crystal  space group  system  method  result
Li4Fe4N5  I-4m2, No. 119  -  r²SCAN  formation enthalpy -0.29 eV atom⁻¹
RhVO4  P21212  -  r²SCAN  magnetization M 0.00 μB/atom
CeRe5B4  P2/m, No. 10  -  r²SCAN  largest atomic magnetic moment 0.67 μ_B; saturation magnetization 0.00 T; modulus of the electron spin polarization P(E_F) 0.0 %; lowest energy among non-FM spin configurations, referenced to FM -4.7 meV per magnetic atom
Ba2TmOsO6  Fm-3m  -  r²SCAN  calculated density 8.46 g cm⁻³; E_compound − E_competing phases -96 meV/atom
Ba2SrY4O9  R3, No. 146  -  BEEF-vdW  magnetization M 0.00 μB/atom
BaRu2O6  P-31m, No. 162  -  HSE06  formation enthalpy -1.50 eV atom⁻¹
RbLaHf2O6  Cmmm, No. 65  spin-unpolarized  r2SCAN+rVV10  calculated density 8.06 g cm⁻³; atomisation energy per atom 7.11 eV atom⁻¹
La2Mn2O7  Cmc2_1, No. 36  -  r²SCAN  calculated density 6.38 g cm⁻³; atomisation energy per atom 5.98 eV atom⁻¹